Calculated properties

Task: estimate the r2SCAN result for YMgPd2 (Fm-3m).
Answer: mismatch between the filled Pd d states and copper's 0.44 eV